First-principles data

clean (110) surface of molybdenum, reaction Mo(PhEt)2 → C16H19Mo* + H* (by C-H scission; Mo(PhEt)2 = bis(ethylbenzene)molybdenum) at a full inhibitor layer of butanal (bound by butanal → C4H7O* + ½ H2; 5.9 per nm²), 1.54 nm² cell, gas at 10 Pa by transition-state theory on r²SCAN+rVV10 (remark: not checked against measurements; an unconfirmed saddle; with estimated vibrations) -> Arrhenius activation energy Ea with the adsorbed state as initial state, T = 250 °C 2.66 eV, log10 of the first-order pre-exponential factor for reaction of the adsorbed species in s⁻¹ at 250 °C 12.5, log10 k_fwd (k_fwd in s⁻¹, adsorbed reactant) at 250 °C -13.2, base-10 logarithm of the reverse rate coefficient in s⁻¹ at 250 °C 6.4, log10 of the reactive sticking coefficient at 250 °C -26.3
TiSi2 (Fddd), F on Si's site at the stacking fault on (001), with a shift of 1/4[110], axes b < a < c by r2SCAN -> net atomic charge of F from Bader analysis, site nearest the fault plane -0.82 e, nearest-neighbour distance of F at the site closest to the fault plane 2.13 angstrom, Bader charge on F in the bulk-like region far from the fault -0.82 e, shortest interatomic distance to F at a site far from the fault 2.225 angstrom, relaxation volume at a bulk-like site far from the fault plane 0.4 Å^3
amorphous phase of In-Ga-Zn-O with 1:3:2 cation stoichiometry, O atom (neighbours Ga at 1.90 Å (which has 4 O), Ga at 2.04 Å (5 O), Zn at 2.05 Å (4 O); 2.38 Å from the defect) at an O vacancy (charge +2; the missing O was bonded to 2 In, 1 Ga and 1 Zn; nearest metals In at 2.1 Å, Ga at 2.2 Å, Zn at 2.5 Å, Zn at 3.6 Å and In at 3.6 Å), 1 eV broadening, energy scale calibrated to ZnO's measured peak by r²SCAN with a full core hole (remark: not checked against measurements; a learned potential made the glass) -> maximum cross-section σ_max of the 1st of 2 O K-edge absorption peaks 1.00 Mb, peak absorption cross section at the oxygen K edge (2nd peak out of 2) 0.97 Mb
amorphous phase of In-Ga-Zn-O with 3:1:1 cation stoichiometry, Ga atom (with a share of the trapped electrons; neighbours O at 1.86, 1.93 and 1.95 Å; nearest metal In at 2.69 Å; 2.95 Å from the defect) at interstitial H (charge -1; as a hydroxyl; nearest metals In at 2.4 Å, In at 2.5 Å, In at 2.9 Å, Ga at 2.9 Å and Ga at 3.3 Å) by LAK on r²SCAN geometries (remark: such values missed their lab check; a learned potential made the glass; metals trap two of the electrons, and in HSE06 such forms are almost never as stable as charge +1) -> NQCC C_Q for Ga-71 -12.4 MHz, ηQ 0.46
D513 Cu2Al3(11-20) with a flat, clean surface, primitive surface cell by LAK + Boltzmann transport (remark: the same calculation in r2SCAN missed its lab check on pure metals) -> drift-momentum loss fraction 1 − p on electron scattering (specular = 0) 0.309, dρ/d(1/t) per surface in the thick-film limit, averaged over transport directions 8.80 μΩ cm nm, one surface's contribution to (ρ − ρ0)d in a thick film with current along [0001] 11.84 μΩ cm nm, one surface's contribution to (ρ − ρ0)d in a thick film with current along [1-100] 5.71 μΩ cm nm, surface diffuseness 1 − p of the unrelaxed structure (0 = fully specular) 0.278, (ρ_film − ρ0)·t/2 for a thick film with two identical, totally diffuse surfaces 28.44 μΩ cm nm
the second transition state in the aqueous cleavage of the Si-N bond of Si(NH2)2F-NHSiH3 (a cluster model of silicon nitride) by HF2⁻, 6 further explicit waters, etchant at 1 mol/L, associative path; at this point: 2 H transfers by ωB97M-V/SMD//B3LYP-D4 -> WBI of the Si–N bond to the leaving group 0.74, IAO-derived charge of the silicon center 1.84 e, leaving-nitrogen IAO charge -1.18 e
pristine tungsten (110) substrate, surface W atom (bonded to 10 W, and to S of the adsorbate; level with the adsorbate-free surface's top heavy atom; one of 2 alike) beside reacted SF6 (split into FS (on W) and 5 × F (on W)), coverage 0.88 per nm² by PBEsol ΔSCF on r²SCAN+rVV10 geometries (remark: its lab check passed, but had no case like this; other products may be lower) -> binding energy Eb of the tungsten 4f7/2 level with respect to the Fermi energy after calibration to one experimental line 31.21 eV, W 4f7/2 relative binding energy (substrate line set to zero) -0.18 eV
clean monoclinic HfO2(-111) surface, Si atom (in C4H12NSi; bonded to 2 H and N, and to O of the surface) of reacted SiH2(NHtBu)2 (split into C4H12NSi (on Hf and O) and C4H10N (on Hf)), coverage 0.76 per nm² by HSE06 ΔSCF on r²SCAN+rVV10 geometries (remark: its lab check passed, but had no case like this; other products may be lower) -> Si 2p3/2 XPS binding energy referred to the vacuum level of the surface before adsorption and calibrated to a single measured peak 107.21 eV
SiBr4 + HI → SiBr3I + HBr (gas-phase protonolysis) by PW6B95-D3(BJ)//ωB97X-D3(BJ) -> 298 K reaction enthalpy 9.4 kJ/mol
clean monoclinic ZrO2(-111) surface, F atom (bonded to C, and to Zr of the surface) of intact adsorbed hexafluoroacetylacetone (enol), coverage 0.75 per nm² by HSE06 ΔSCF on r²SCAN+rVV10 geometries (remark: its lab check passed, but had no case like this; at best metastable, as a reacted form is lower) -> F 1s XPS binding energy referred to the vacuum level of the surface before adsorption and calibrated to a single measured peak 692.78 eV
Al/Co-terminated (110) face of CoAl with one titanium atom substituted at a top-layer aluminum site by r²SCAN+rVV10 on rescaled rev-vdW-DF2 geometries (remark: the same calculation in rev-vdW-DF2 missed its lab check on pure metals; the slab may have a lower magnetic state) -> substitution energy of Ti for Al relative to bulk Ti and bulk Al 0.10 eV, E_segr from a like site at 4.1 Å depth to this site (negative if exothermic) 0.03 eV
amorphous In-Ga mixed oxide with a molar In-to-Ga ratio of 1:1, O atom (bonded to 2 In and 1 Ga; 2.56 Å from the defect) at interstitial H (charge -1; as H on metal; nearest metals In at 1.9 Å, In at 2.0 Å, Ga at 2.6 Å, In at 2.9 Å and Ga at 3.4 Å) by HSE06 on r²SCAN geometries (remark: such values missed their lab check; a learned potential made the glass; usually not the lowest form at this charge; includes a lasting rearrangement of the glass) -> electric quadrupole coupling constant C_Q of the O-17 nucleus 5.80 MHz
TiBr3 adsorbate on Al3Ti(110), Al-terminated by rev-vdW-DF2 (remark: the program warned about an electronic state) -> shortest Ti(adsorbate)–Ti(surface) bond length 2.68 angstrom, shortest Ti–Al bond length between adsorbate and surface 2.91 angstrom, shortest Br–Al bond length between adsorbate and surface 2.55 angstrom, longest Ti-Br bond length in the adsorbate 2.60 angstrom
gaseous (cyclopentadienyl)trimethoxotitanium (TiCp(OMe)3), O atom (bonded to C and Ti; one of 3 alike), isolated molecule by PBEsol ΔSCF on r²SCAN+rVV10 geometries -> O 1s XPS binding energy on the vacuum scale with single-line experimental calibration 536.68 eV, O 1s CLS relative to O coordinated to 2 H in an isolated H2O molecule -3.22 eV
amorphous In-Zn oxide (In:Zn = 1:5), O atom (bonded to 4 Zn; 3.55 Å from the defect) at interstitial H (charge -1; as H on metal; nearest metals Zn at 1.6 Å, In at 2.1 Å, Zn at 2.6 Å, Zn at 3.2 Å and Zn at 3.2 Å) by HSE06 on r²SCAN geometries (remark: such values missed their lab check; a learned potential made the glass; usually not the lowest form at this charge) -> electric quadrupole coupling constant C_Q of the O-17 nucleus -2.72 MHz
reaction TiCl2(NH2)2(g) + e⁻ → TiCl(NH2)2⁺(g) + Cl(g) + 2e⁻ by B2GP-PLYP-D3(BJ)//ωB97X-D3(BJ) (remark: not checked against measurements) -> thermochemical reaction threshold ΔE(0 K) 11.44 eV
Si0.5Ge0.5(100)-(2×1), with one Cl on each dimer atom, one impact of a neutral 25 eV Ar atom, incident along the normal, aimed at a point 0.1 Å from the highest atom, which is Cl, on a line that passes 0.10 Å from Cl 2.0 Å above the top and 0.75 Å from Ge at the top, slab at 0 K, depths below the host's highest atom, negative above it by r²SCAN molecular dynamics (remark: one trajectory, not a mean) -> kinetic energy (KE) of the substrate atoms at a simulation time of 1.2 fs 0.00 eV, kinetic energy (KE) of the substrate atoms at a simulation time of 7.1 fs 0.00 eV, kinetic energy (KE) of the substrate atoms at a simulation time of 13 fs 0.01 eV, kinetic energy (KE) of the substrate atoms at a simulation time of 19.3 fs 0.58 eV, kinetic energy (KE) of the substrate atoms at a simulation time of 25.9 fs 7.03 eV, kinetic energy (KE) of the substrate atoms at a simulation time of 38.2 fs 16.43 eV
ZrSiTe (P4/nmm), r2SCAN structure by r²SCAN + spin-orbit coupling + Boltzmann transport with a constant mean free path (remark: not checked against measurements; without dispersion, so weakly bound layers or chains may lie too far apart) -> relative resistivity change in a transverse magnetic field (orbital effect, averaged over three axes, B times mean free path of 100 T nm) 3.2 %, relative resistivity change in a transverse magnetic field (orbital effect, averaged over three axes, B times mean free path of 1000 T nm) 100 %, longitudinal orbital magnetoresistance Δρ/ρ at Bℓ = 100 T nm, averaged over three axes 2.5 %, longitudinal orbital magnetoresistance Δρ/ρ at Bℓ = 1000 T nm, averaged over three axes 57 %
4H-SiC (P6_3mc), carbon divacancy, 4H polytype, charge -2, on the C site with 4 Si at 1.89 Å, atom: C with 4 Si at 1.84 to 1.89 Å, 3.2 Å from the defect by r²SCAN ΔSCF (remark: such values missed their lab check) -> C 1s BE shift referenced to the same crystallographic site in the pristine host -1.13 eV, C 1s core-level binding energy shift relative to the average over C sites in the perfect crystal -1.16 eV, initial-state component of the carbon 1s XPS chemical shift, referenced to the same crystallographic site in the defect-free host -1.03 eV, ΔEB(C 1s) due to final-state effects (vs. the same site in the pristine host) -0.10 eV
amorphous phase of In-Ga-Zn-O with 1:1:2 cation stoichiometry, O atom (bonded to 2 In, 1 Ga and 1 Zn; 2.69 Å from the defect) at interstitial H (charge +1; as a hydroxyl; nearest metals In at 2.5 Å, In at 2.6 Å, Zn at 2.7 Å, In at 2.8 Å and Zn at 2.8 Å) by r2SCAN (remark: such values missed their lab check; a learned potential made the glass) -> electric quadrupole coupling constant C_Q of the O-17 nucleus 2.70 MHz, ηQ 0.58
reaction (EtCp)* → cyclo[C(CHCH3)CHCHCHCH]* + H* on Ni-terminated δ-Ni2Si(100) (axes b < a < c) by RPBE//rev-vdW-DF2 -> forward activation barrier from the adsorbed reactant 0.76 eV
amorphous InGaZnO4 of low density (4.75 g/cm³), O atom (bonded to 3 In; 3.23 Å from the defect) at an O vacancy holding one H (charge -1; as H on metal; the missing O was bonded to 2 In, 1 Ga and 1 Zn; nearest metals Zn at 2.1 Å, Ga at 2.2 Å, In at 2.6 Å, Ga at 3.2 Å and In at 3.2 Å) by HSE06 on r²SCAN geometries (remark: such values missed their lab check; a learned potential made the glass; it may ionize in a larger cell; metals trap two of the electrons, and in HSE06 such forms are almost never as stable as charge +1; includes a lasting rearrangement of the glass) -> electric quadrupole coupling constant C_Q of the O-17 nucleus 5.29 MHz
K + Sc system (two neutral atoms in free space), lowest electronic state found, the interaction energy over the bare nuclei's repulsion by scalar-relativistic r²SCAN (remark: not checked against measurements) -> screening function of the repulsive pair potential at 1.8 Å 0.00160, screening function of the repulsive pair potential at 2 Å 0.000869, screening function of the repulsive pair potential at 2.2 Å 0.000460, screening function of the repulsive pair potential at 2.4 Å 0.000207, screening function of the repulsive pair potential at 2.6 Å 3.14e-05, screening function of the repulsive pair potential at 2.8 Å -9.13e-05
interstitial B at the coincidence interface of NiAl(110) with Ta-terminated WC-type TaN(0001), most stable interstitial site, one solute atom per 1.51 nm², matched at 13:20 surface cells, rotated by 16.1°, TaN strained by 1.5% and -0.6% by r2SCAN (remark: not checked against measurements; an idealized interface, with no sites tried inside the TaN) -> E_seg relative to a bulk NiAl interstitial site (negative = bound) -3.33 eV